First-principles data

Within PBE0-D3(BJ) on r2SCAN+rVV10 geometries, the reaction P=O + H2O → P(OH)-OH of one molecule with one P=O bond in BPSG with an atomic ratio B:P:Si = 3:2:14 (modeled as Si₂₈B₆P₄O₇₅) (one reaction site chosen for a low transition state: 1.45 Å double bond, attacked P 4-fold coordinated by O, doubly bonded O coordinated to 1 P) (remark: the glass is a bond-switching model) is found to have a computed E_g (Γ point, unreacted cell without the molecule) of 7.73 eV, a computed Γ-point band gap of the supercell in the pre-reaction complex of 7.60 eV and a computed E_g(Γ) of the product cell of 7.76 eV.

Within HSE06-D3(BJ)//r2SCAN+rVV10, the reaction Ga(acac)* + F* + Sn(acac)2(g) → Ga(acac)2* + SnF(acac)(g) at a top Ga atom (originally bonded to 5 F) on GaF₃(011̄2) slab at its fivefold-coordinated site (lateral cell area of 2.01 nm²) (remark: not checked against measurements; a state may be metastable) is found to have a reaction energy of the ligand's uptake of 0.07 eV.

the homogeneous gas-phase silylation step MoO₂F₂ + SiH₄ → MoO₂(SiH₃)F + HF was studied in r2SCAN-D4//ωB97X-D3(BJ) (remark: not checked against measurements), where its ΔH‡(298 K) relative to separated reactants on the singlet surface equals 152.6 kJ/mol.

An In atom (neighbours O at 2.12, 2.13, 2.14, 2.17 and 2.20 Å; nearest metal Zn at 3.12 Å; 5.33 Å from the defect) at an O vacancy (charge +1; the missing O was bonded to 1 Ga and 2 Zn; nearest metals Ga at 1.9 Å, Zn at 2.3 Å, Zn at 2.3 Å, Zn at 3.1 Å and In at 3.7 Å) in InGaZnO₄ (amorphous, low density, 5.24 g/cm³) was studied in HSE06 on r2SCAN geometries (remark: a learned potential made the glass; this form is never the stable one in HSE06), where its s-channel spin population in the atom's projector augmented-wave sphere equals 0.005 electrons, its p-electron spin moment of the atom within its PAW sphere equals 0.001 electrons and its d-orbital spin population in the atom's PAW sphere equals 0.001 electrons.

NbCl₅(g) + 13/4 SiH₃N(CH₃)₂(g) → NbSi₂(s) + 5/4 SiCl₄(g) + 13/4 CH₃NCH₂(g) + 13/2 H₂(g) was studied in CCSD(T) with measured sublimation enthalpies and rev-vdW-DF2's formation energy of the solid, where its reaction enthalpy at 298 K equals 0.75 eV.

Within DFT-r2SCAN, an O atom (neighbours Zn at 1.98 Å (which has 4 O), In at 2.18 Å (5 O), In at 2.23 Å (6 O), In at 2.29 Å (5 O); 2.73 Å from the defect) at an O vacancy holding one H (charge 0; as H on metal; the missing O was bonded to 2 In, 1 Ga and 1 Zn; nearest metals In at 2.0 Å, In at 2.0 Å, In at 2.6 Å, In at 3.3 Å and Ga at 3.5 Å) in amorphous indium gallium zinc oxide with an atomic ratio of In:Ga:Zn = 5:1:3 (remark: not checked against measurements; a learned potential made the glass; the structure isn't a minimum in HSE06; it may ionize in a larger cell; this form is never the stable one in HSE06) is found to have a one-third of the trace of the ¹⁷O hyperfine tensor of -102 MHz, a smallest-magnitude principal value of the ¹⁷O hyperfine tensor of -93.0 MHz, a principal ¹⁷O hyperfine coupling constant of intermediate magnitude of -93.0 MHz and a ¹⁷O hyperfine principal value (largest in magnitude) of -122 MHz.

gaseous MnCp2⁻ (singlet, anion of: bis(cyclopentadienyl)manganese) was studied in ωB97X-D3(BJ), where its Hirshfeld atomic charge of Mn equals -0.01 e and its Hirshfeld partial charge on each cyclopentadienyl group equals -0.49 e.

Within HSE06 on r2SCAN geometries, an O atom (neighbours Zn at 1.91 Å (which has 4 O), Zn at 1.96 Å (4 O), In at 2.05 Å (3 O); 3.22 Å from the defect) at an O vacancy (charge +1; the missing O was bonded to 1 In and 2 Zn; nearest metals Zn at 1.8 Å, In at 1.9 Å, Zn at 1.9 Å, Zn at 2.9 Å and In at 3.0 Å) in amorphous indium gallium zinc oxide with an atomic ratio of In:Ga:Zn = 1:1:4 (remark: a learned potential made the glass; this form is never the stable one in HSE06) is found to have a s-channel spin population in the atom's projector augmented-wave sphere of 0.003 electrons and a p-electron spin moment of the atom within its PAW sphere of 0.085 electrons.

Within HSE06 on r2SCAN geometries, an O atom (neighbours Ga at 1.86 Å (which has 4 O), Ga at 1.90 Å (4 O), Ga at 1.92 Å (4 O); 2.61 Å from the defect) at an O vacancy (charge 0; the missing O was bonded to 2 In and 1 Ga; nearest metals In at 1.6 Å, In at 1.8 Å, Ga at 2.2 Å, Ga at 3.6 Å and Ga at 3.7 Å) in amorphous In-Ga oxide (In:Ga = 1:1) (remark: such values missed their lab check; a learned potential made the glass) is found to have a NQCC C_Q for ¹⁷O of 5.65 MHz and an electric field gradient asymmetry parameter of 0.17.

Within transition-state theory on optB88-vdW//r2SCAN+rVV10 (no better than guessing on published processes), the initial uptake of tricarbonyl(trimethylenemethane)ruthenium after the inhibitor C6H6 (100 Pa; a full layer wherever it stays) on bare Ru(0001) versus methylated amorphous SiO2 (a model of SiOCH), with 2.8 Si-CH3 and 1.4 OH per nm² (precursor at 10 Pa) (remark: r2SCAN+rVV10 missed its lab check on sticking probabilities; first steps on ideal surfaces, not a film's selectivity; one patch of a glass that a learned potential made; the slab may have a lower form; this approach missed its lab check on selectivity; uptake on Ru(0001) is rough; uptake on SiOCH may be too low) is found to have a base-10 logarithm of the uptake rate on Ru(0001) relative to SiOCH at 150 °C of -2.1.

the gas-phase electron-impact dissociative ionization e + SiF₂(SH) → SiF₂⁺ + SH + 2e was studied in B2GP-PLYP-D3(BJ)//ωB97X-D3(BJ) (remark: not checked against measurements), where its 0 K thermochemical threshold energy equals 12.41 eV.

Within ωB97M-V//ωB97X-D3(BJ), the reaction Ge(SH)₃(g) + e⁻ → Ge(SH)₂⁺(g) + SH⁻(g) + e⁻ (remark: not checked against measurements) is found to have a 0 K thermochemical threshold energy of 7.98 eV.

Tetrakis(ethylmethylamido)hafnium adsorbed on a full inhibitor layer of (dimethylamino)trimethylsilane (bound by SiMe3(NMe2) + H* → SiC3H9* + C2H7N; 2.8 per nm²), less one molecule per cell, on a-SiO₂ (4.1 OH/nm²) (lateral cell area: 1.45 nm²) was studied in transition-state theory on rev-vdW-DF2//r2SCAN+rVV10 (remark: not checked against measurements; one patch of a glass that a learned potential made; the slab has a lower form; with estimated vibrations), where its log10 k_des (k_des in s⁻¹) for desorption of the intact molecule at 150 °C equals 12.8.

A H_O center in wurtzite BeO was studied in DD-RSH-CAM (remark: the carriers may be the host's own; the host's gap may be too wide; this method missed its lab check), where its charge-state transition level (+/-) referenced to the VBM equals 8.64 eV and its charge-state transition level (+/-) under the CBM equals 3.04 eV.

Within DFT-r2SCAN, wurtzite Al0.67Sc0.33N with Ca on 4.17% of the cation sites and Si on 4.17% of the cation sites (stress-free, one quasi-random Al28Sc16Si2Ca2N48 cell) (remark: the same calculation in r2SCAN+rVV10 missed its lab check) is found to have a high-frequency relative permittivity ε_∞ perpendicular to c of 5.00 and a high-frequency dielectric constant parallel to the c axis of 5.21.

Within scalar-relativistic r2SCAN, an isolated pair of neutral S and Pb atoms (lowest electronic state found, spin-unrestricted) is found to have an expectation value of the total spin-squared operator S² at r = 2.2 Å of 0.00.

the reaction Mo(acac)3(g) + 18 N2O(g) → Mo(s) + 9 CO2(g) + 6 CO(g) + 21/2 H2(g) + 18 N2(g) (acac: acetylacetonate) was studied in ωB97M-V with measured sublimation enthalpies (remark: this method missed its lab check), where its reaction enthalpy at 298 K equals -46.60 eV.

Mo_i in amorphous Ta₅₀C₂₅N₂₅ (seeded in the largest open-volume sites and relaxed, site-averaged) was studied in RPBE on r2SCAN geometries (remark: the same calculation in r2SCAN missed its lab check; a learned potential made the glass; the glass settled further at some sites; single hops understate the barrier to diffusion), where its min E_m (single hop) equals 2.19 eV and its solution energy at the easiest hop's saddle against bulk Mo equals 2.50 eV.

hydrogen interstitial near the interface between monoclinic HfO₂(001) and amorphous SiO₂ (d = 0.9 Å from interface 1 into a-SiO₂, bonding: 1 O (q = +1), 1 Si (q = -1)) was studied in TASK (remark: one site in one model; the H stays a proton, with its electrons on the stack's own atoms; the same calculation in HSE06 missed its lab check), where its defect effective U parameter centered on charge state 0 equals -3.56 eV.

Within r2SCAN+rVV10 + spin-orbit coupling, interstitial H inside the layer in free-standing monolayer 1T-PtSe2 (remark: the same atoms are lower as another defect; such values missed their lab check) is found to have a charge-state transition level (+/0) referenced to the VBM of -0.36 eV, a charge-state transition level (+/0) under the CBM of 1.76 eV and a charge-state transition energy E(+1/0) on the absolute vacuum scale of -6.11 eV.

The etch step O3(g) → O (on 2 C) + O2 (near the surface, with no covalent bond to it) (O3 breaking its O-O bond) on free sheet of graphene (1.30 nm² cell) was studied in rev-vdW-DF2//r2SCAN+rVV10 (remark: not checked against measurements; its electronic state is in doubt), where its activation energy from the adsorbed state equals 0.83 eV, its E_TS − E_separated reactants equals 0.43 eV and its reverse reaction barrier equals 0.90 eV.

Within RPA+rSE@PBEsol//r2SCAN+rVV10, acetic acid adsorbed on hydroxylated monoclinic HfO2(-111), with 2.3 terminal OH, 2.3 bridging OH and 2.3 H2O per nm² (undissociated, 0.76 molecules/nm²) (remark: not checked against measurements; at best metastable, as a reacted form is lower in r2SCAN+rVV10) is found to have an adsorption energy (negative if bound) of -1.39 eV.

polar orthorhombic (Pca21) Hf₀.₅Zr₀.₅O₂ with Sr on 3.12% of the cation sites and compensating vacancies on 1.56% of the O sites ((001) film, -2% biaxial strain, Zr₁₆Hf₁₅SrO₆₃ SQS cell, single domain, axis 1 = long axis, axis 3 ∥ P (fluorite reference)) was studied in DFT (LDA) (remark: not checked against measurements), where its d33,f along the film normal equals -2.90 pm/V.

An ordered monolayer of the carboxylic acid C12H25NO2 (R-COOH → RCOO* + ½ H2, R = 11-aminoundecyl) on pristine (111) facet of Cu (3.64 × 10¹⁴ molecules/cm², 1 per cell) was studied in optB88-vdW on rev-vdW-DF2 geometries (remark: not checked against measurements; noisy by about 0.05 eV), where its substrate workfunction (WF) before SAM deposition equals 5.08 eV.